{"compound": "amorphous indium zinc oxide with an atomic In:Zn ratio of 1:1", "system": "O atom (bonded to 3 In and 1 Zn at 1.98 to 2.38 Å), defect-free, melt-quenched sample 2", "method": "r²SCAN with semicore states", "remark": "such values missed their lab check; a learned potential made the glass", "¹⁷O NMR quadrupolar coupling parameter C_Q [MHz]": 2.99}
{"compound": "amorphous oxide with a metal composition of In:Ga:Zn = 2:2:1", "system": "O atom (bonded to 2 In and 1 Ga; 3.98 Å from the defect) at interstitial H (charge -1; as a hydroxyl; nearest metals Ga at 2.5 Å, In at 2.7 Å, Ga at 3.2 Å, In at 3.2 Å and Ga at 3.5 Å)", "method": "DFT (r2SCAN)", "remark": "such values missed their lab check; a learned potential made the glass; it may ionize in a larger cell; metals trap two of the electrons, and in HSE06 such forms are almost never as stable as charge +1; includes a lasting rearrangement of the glass", "¹⁷O NMR quadrupolar coupling parameter C_Q [MHz]": 5.33, "η (EFG)": 0.34}
{"compound": "underdense amorphous InGaZnO4 of density 4.75 g/cm³", "system": "O atom (bonded to 2 In and 1 Zn; 3.75 Å from the defect) at an O vacancy (charge +2; the missing O was bonded to 2 In and 1 Ga; nearest metals In at 2.2 Å, Ga at 2.3 Å, Zn at 2.8 Å and In at 3.3 Å)", "method": "LAK on r²SCAN geometries", "remark": "such values missed their lab check; a learned potential made the glass; includes a lasting rearrangement of the glass", "¹⁷O NMR quadrupolar coupling parameter C_Q [MHz]": 3.61}
{"compound": "amorphous oxide with a metal composition of In:Ga:Zn = 1:1:2", "system": "O atom (bonded to 1 Ga and 2 Zn; 3.68 Å from the defect) at an O vacancy holding one H (charge -1; as H on metal; the missing O was bonded to 2 Ga and 1 Zn; nearest metals In at 1.8 Å, Zn at 2.1 Å, Ga at 2.7 Å, In at 3.0 Å and Ga at 3.1 Å)", "method": "LAK on r²SCAN geometries", "remark": "such values missed their lab check; a learned potential made the glass; it may ionize in a larger cell; metals trap two of the electrons, and in HSE06 such forms are almost never as stable as charge +1", "¹⁷O NMR quadrupolar coupling parameter C_Q [MHz]": 5.51}